Relaxed structures from a DFT study of Au on Al's site in Ga3AlAs4 (P-43m)

They can include metastable forms and reference structures, such as a clean host or a free molecule. Learned potentials proposed many of the starting structures, and made any amorphous part.

A periodic cell (Al11As48AuGa36), relaxed in r2SCAN:
96
Lattice="5.6712 11.3425 5.6712 5.6712 5.6712 -11.3425 -5.6712 11.3425 -5.6712" pbc="T T T"
As 1.493 18.333 -15.512
Ga -0.016 14.235 -14.185
As 1.435 15.591 -12.737
Ga 2.845 14.152 -11.331
Al 0.009 17.004 -11.328
Ga 2.849 19.858 -11.331
As 4.263 9.872 -9.936
As 1.429 12.734 -9.925
As -1.409 15.581 -9.92
As 4.252 15.591 -9.925
As 1.422 18.438 -9.928
As 4.251 21.303 -9.923
Ga -2.764 11.346 -8.581
Ga 5.683 8.44 -8.514
Ga 0.002 8.511 -8.514
Ga 2.848 11.299 -8.511
Ga 0.021 14.165 -8.503
Ga 5.662 14.157 -8.511
Ga 2.843 17.016 -8.508
Ga 5.666 19.867 -8.517
Ga 2.829 22.708 -8.505
Ga 2.76 5.686 -8.434
As 4.25 7.079 -7.061
As 1.421 9.911 -7.081
As 7.097 9.917 -7.095
As -1.394 12.746 -7.093
As 4.256 12.74 -7.09
As 1.424 15.601 -7.09
As 7.07 15.606 -7.111
As 4.261 18.437 -7.101
As 9.857 18.357 -7.15
As 1.412 21.27 -7.097
As 7.099 21.274 -7.108
As 4.249 24.123 -7.09
Ga 2.827 2.839 -5.667
Ga -2.841 8.562 -5.69
Al 0.014 11.333 -5.662
Al 5.68 11.337 -5.671
Ga -2.848 14.106 -5.659
Ga 2.835 14.17 -5.675
Ga 8.521 14.25 -5.666
Al -0.003 17.003 -5.665
Al 5.663 17.013 -5.675
Ga 2.84 19.849 -5.686
Ga 8.507 19.801 -5.702
Al 5.691 22.69 -5.705
Ga 2.838 8.498 -5.649
As 7.09 12.788 -4.264
As 4.246 15.599 -4.26
As 7.075 18.43 -4.256
As 1.408 18.453 -4.259
As 4.297 21.261 -4.309
As 1.418 7.064 -4.242
As -1.396 9.92 -4.238
As 4.254 9.932 -4.247
As 1.414 12.768 -4.25
As -1.428 15.585 -4.245
As 9.854 15.688 -4.166
Ga 2.831 5.628 -2.824
Ga 0.01 8.482 -2.826
Ga 5.667 8.498 -2.836
Ga -2.762 11.323 -2.761
Ga 2.833 11.346 -2.828
Ga 0.011 14.188 -2.822
Ga 5.657 14.179 -2.831
Ga 2.838 17.037 -2.842
Ga 0.009 19.913 -2.829
As 1.501 21.348 -1.491
As 1.407 4.2 -1.407
As -1.41 7.068 -1.41
As 4.252 7.069 -1.416
As 1.417 9.919 -1.42
As -1.375 12.775 -1.376
As 4.242 12.766 -1.411
As 1.419 15.634 -1.421
As 7.038 15.59 -1.376
As 4.254 18.449 -1.421
As -1.406 18.482 -1.408
Al -0.001 5.627 0
Ga 2.831 8.486 -0.009
Al 0.004 11.325 0.004
Al 5.667 11.34 -0.009
Ga 2.824 14.197 -0.006
Al -0.001 17.046 0
Al 5.64 17.018 0.02
Au 0.003 22.674 -0.002
As 1.409 7.074 1.408
As 4.233 9.932 1.399
As 1.377 12.782 1.376
As 7.088 12.753 1.406
As 4.238 15.599 1.43
As 1.401 18.485 1.4
Ga 2.845 5.688 2.846
Ga 2.773 11.353 2.771
Ga 5.644 14.125 2.838
Ga 2.818 17.036 2.818

A periodic cell (Al11As48AuGa36, charge -2), relaxed in r2SCAN:
96
Lattice="5.6712 11.3425 5.6712 5.6712 5.6712 -11.3425 -5.6712 11.3425 -5.6712" pbc="T T T"
As 1.432 18.449 -15.574
Ga 2.823 17.057 -14.182
Ga 2.854 22.694 -14.154
As 4.255 12.752 -12.752
As 1.411 15.596 -12.774
As 4.27 18.43 -12.737
As 4.264 24.119 -12.745
Ga 2.821 14.176 -11.351
Al 5.67 11.321 -11.335
Al -0.007 16.996 -11.349
Al 5.67 17.01 -11.336
Ga 2.841 19.853 -11.335
Al 5.676 22.696 -11.333
As 4.257 9.902 -9.924
As 7.088 12.749 -9.922
As 1.414 12.751 -9.925
As -1.427 15.592 -9.918
As 4.253 15.586 -9.925
As 1.412 18.422 -9.932
As 7.071 18.426 -9.938
As 4.254 21.275 -9.918
As 7.084 24.121 -9.924
Ga 5.721 8.496 -8.5
Ga 2.847 11.323 -8.513
Ga -0.02 14.149 -8.5
Ga 5.688 14.178 -8.493
Ga 2.839 17.005 -8.507
Ga 8.52 17.054 -8.49
Ga -0.001 19.836 -8.501
Ga 5.676 19.846 -8.508
Ga 2.83 22.68 -8.486
Ga 8.495 22.689 -8.514
Ga 5.618 25.517 -8.506
As 4.258 7.076 -7.098
As 1.415 9.919 -7.091
As 7.089 9.951 -7.059
As -1.436 12.747 -7.076
As 4.259 12.75 -7.085
As 1.417 15.576 -7.101
As 7.112 15.589 -7.082
As 4.269 18.414 -7.088
As 9.91 18.443 -7.1
As 1.413 21.256 -7.076
As 7.074 21.285 -7.097
As 4.244 24.082 -7.052
Ga 2.832 8.479 -5.682
Au -5.667 11.335 -5.669
Al -0.015 11.325 -5.671
Ga 2.837 14.164 -5.667
Al 0.021 17.001 -5.679
Al 5.696 16.997 -5.666
Ga 2.855 19.835 -5.67
Ga 8.515 19.835 -5.719
Al 5.673 22.669 -5.672
Al 5.657 11.33 -5.643
Ga -2.839 14.168 -5.612
Ga 8.515 14.172 -5.609
Ga 2.814 25.49 -5.643
As -1.44 9.926 -4.253
As 1.404 12.752 -4.255
As 4.262 15.585 -4.253
As 1.433 18.407 -4.28
As 7.115 18.416 -4.26
As 4.285 21.25 -4.268
As 1.409 7.082 -4.248
As 4.233 9.907 -4.246
As 7.06 12.736 -4.234
As -1.394 15.621 -4.247
As 9.905 15.577 -4.228
Ga 5.69 19.819 -2.853
Ga 2.82 5.654 -2.815
Ga -0.018 8.508 -2.839
Ga 2.826 11.336 -2.824
Ga 0.001 14.181 -2.822
Ga 5.669 14.163 -2.811
Ga 2.851 17.008 -2.836
Ga 8.51 16.95 -2.83
Ga 0.059 19.841 -2.824
Ga 2.835 22.621 -2.826
As 1.411 4.233 -1.406
As 4.253 7.08 -1.408
As 1.412 9.916 -1.411
As 4.25 12.743 -1.398
As 1.42 15.604 -1.413
As 7.071 15.579 -1.38
As 4.284 18.411 -1.421
As 1.441 21.245 -1.435
Ga 2.845 8.507 0.023
Al 5.672 11.326 0.03
Ga 2.829 14.175 0.01
Al 5.666 16.999 0.007
Ga 2.831 19.845 -0.045
As 4.258 9.916 1.446
As 7.078 12.744 1.45
As 4.242 15.613 1.407
Ga 5.62 14.165 2.85

A periodic cell (Al11As48AuGa36, charge -1, atomic moments summing to 0.6 μB), relaxed in r2SCAN:
96
Lattice="5.6712 11.3425 5.6712 5.6712 5.6712 -11.3425 -5.6712 11.3425 -5.6712" pbc="T T T"
As 1.415 18.444 -15.525
Ga 0.005 14.173 -14.177
Ga 2.834 17.046 -14.169
As 4.255 12.744 -12.756
As 1.423 15.594 -12.756
As 4.271 18.432 -12.74
Al 5.67 11.322 -11.335
Ga 2.833 14.163 -11.341
Al -0.004 16.995 -11.341
Ga 2.84 19.85 -11.337
As 4.253 9.91 -9.923
As 1.409 12.741 -9.929
As -1.428 15.586 -9.917
As 4.258 15.584 -9.928
As 1.414 18.422 -9.931
As 4.251 21.275 -9.925
Ga 2.872 5.67 -8.53
Ga 5.705 8.522 -8.482
Ga 2.843 11.328 -8.509
Ga -0.023 14.139 -8.505
Ga 5.686 14.172 -8.499
Ga 2.834 16.993 -8.513
Ga -0.003 19.837 -8.508
Ga 5.671 19.846 -8.518
Ga 2.835 22.687 -8.502
As 4.266 7.091 -7.081
As 1.415 9.919 -7.092
As 7.092 9.954 -7.056
As -1.443 12.732 -7.075
As 4.261 12.752 -7.086
As 1.408 15.568 -7.106
As 7.107 15.599 -7.098
As 4.265 18.413 -7.102
As 9.881 18.448 -7.105
As 1.416 21.26 -7.093
As 7.063 21.285 -7.098
As 4.245 24.097 -7.072
Ga 2.832 8.494 -5.67
Al -0.012 11.321 -5.667
Au -5.63 11.374 -5.709
Ga 2.833 14.163 -5.674
Ga 8.534 14.182 -5.673
Al 0 16.98 -5.69
Al 5.687 16.998 -5.676
Ga 2.843 19.828 -5.689
Ga 8.504 19.858 -5.714
Al 5.654 22.673 -5.67
Al 5.674 11.35 -5.649
Ga -2.863 14.144 -5.635
As -1.44 9.921 -4.255
As 4.249 9.923 -4.252
As 1.408 12.751 -4.258
As -1.417 15.591 -4.256
As 4.258 15.586 -4.265
As 1.425 18.391 -4.302
As 7.104 18.427 -4.276
As 4.246 21.249 -4.255
As 1.409 7.082 -4.25
As 7.088 12.77 -4.247
As 9.947 15.568 -4.248
Ga 0.03 19.81 -2.869
Ga 5.683 19.828 -2.851
Ga 2.823 5.655 -2.822
Ga -0.015 8.505 -2.837
Ga 2.831 11.337 -2.83
Ga 0.001 14.176 -2.83
Ga 5.673 14.176 -2.829
Ga -2.83 17.008 -2.83
Ga 2.847 17.006 -2.848
Ga 2.799 22.628 -2.808
As 1.407 4.231 -1.409
As 4.253 7.078 -1.412
As 1.413 9.918 -1.416
As 4.256 12.753 -1.414
As 1.421 15.604 -1.427
As 7.108 15.589 -1.422
As -1.407 18.426 -1.427
As 4.285 18.404 -1.431
As 1.404 21.171 -1.431
Ga 2.842 8.505 0.011
Al 0 11.338 0.002
Al 5.669 11.326 0.006
Ga 2.832 14.18 -0.006
Ga 8.492 14.157 0.016
Al 0.003 17.014 -0.001
Al 5.688 17 -0.011
Ga 2.845 19.823 -0.035
As 1.417 7.079 1.415
As 4.257 9.921 1.426
As 7.07 12.741 1.435
As 1.404 12.762 1.394
As 4.256 15.602 1.399
As 1.421 18.428 1.41
Ga 2.843 11.382 2.829
Ga 5.633 14.164 2.845
Ga 2.831 17.008 2.827

A periodic cell (Al11As48AuGa36, charge +1, atomic moments summing to 1.8 μB), relaxed in r2SCAN:
96
Lattice="5.6712 11.3425 5.6712 5.6712 5.6712 -11.3425 -5.6712 11.3425 -5.6712" pbc="T T T"
Ga 0.003 14.177 -14.175
As 1.418 15.599 -12.765
Ga 2.832 8.511 -11.318
Al 0.008 11.343 -11.337
Ga -2.832 14.178 -11.337
Ga 2.839 14.178 -11.343
Al 0.006 17.008 -11.339
Ga 2.835 19.842 -11.344
As 4.264 9.924 -9.924
As 1.423 12.762 -9.927
As -1.417 15.598 -9.922
As 4.254 15.598 -9.926
As 1.415 18.431 -9.93
As 4.253 21.265 -9.928
Ga 2.821 5.682 -8.485
Ga 0.005 8.506 -8.505
Ga 5.662 8.51 -8.493
Ga 2.839 11.341 -8.507
Ga -2.813 11.356 -8.521
Ga 0.001 14.174 -8.509
Ga 5.669 14.176 -8.509
Ga 2.837 17.016 -8.511
Ga 5.669 19.845 -8.504
Ga 2.837 22.677 -8.505
As 4.261 7.083 -7.081
As 1.422 9.926 -7.093
As 7.091 9.933 -7.081
As -1.408 12.755 -7.083
As 4.256 12.759 -7.09
As 1.422 15.594 -7.099
As 7.09 15.598 -7.091
As 4.256 18.427 -7.089
As 1.41 21.265 -7.094
As 7.092 21.264 -7.09
As 4.25 24.095 -7.082
Al 0.004 5.674 -5.664
Ga -2.832 8.508 -5.668
Ga 2.834 8.502 -5.673
Al 0.005 11.335 -5.669
Al 5.656 11.335 -5.669
Ga -2.819 14.185 -5.684
Ga 2.831 14.172 -5.676
Ga 8.493 14.162 -5.679
Al 0.003 17.007 -5.686
Al 5.668 17.007 -5.674
Ga 2.834 19.846 -5.681
As 1.417 7.091 -4.25
As -1.422 9.931 -4.253
As 4.245 9.921 -4.252
As 7.077 12.746 -4.252
As 1.416 12.758 -4.26
As -1.409 15.605 -4.251
As 4.25 15.593 -4.262
As 1.422 18.417 -4.267
As 7.084 18.422 -4.258
As 4.26 21.255 -4.265
As -4.234 12.798 -4.239
As 9.869 15.569 -4.218
Ga -0.007 19.834 -2.851
Ga 0.024 2.838 -2.841
Ga -2.833 5.675 -2.835
Ga 2.838 5.671 -2.835
Ga 0 8.507 -2.834
Ga 5.669 8.501 -2.841
Ga -2.834 11.342 -2.834
Ga 2.834 11.344 -2.836
Ga 0.003 14.171 -2.839
Ga 5.662 14.174 -2.839
Ga 2.838 17.006 -2.835
As 1.454 21.241 -1.475
As 1.42 4.253 -1.413
As -1.413 7.089 -1.416
As 4.255 7.088 -1.417
As 1.419 9.927 -1.42
As -1.408 12.76 -1.413
As 4.255 12.756 -1.417
As 1.416 15.594 -1.418
As 7.076 15.583 -1.41
As -1.414 18.425 -1.416
As 4.259 18.424 -1.422
Al 0.003 5.671 0
Ga 2.835 8.504 -0.004
Al 0.002 11.335 0
Al 5.669 11.336 -0.004
Ga 2.838 14.172 -0.002
Al 0.002 17.007 0.001
Au 0.01 22.655 0.01
As 1.416 7.092 1.414
As 4.253 9.925 1.417
As 1.412 12.763 1.413
As 7.086 12.751 1.411
As 4.253 15.592 1.418
As 1.415 18.432 1.414
Ga 2.831 5.671 2.832
Ga 2.832 11.332 2.831
As 4.242 12.777 4.242
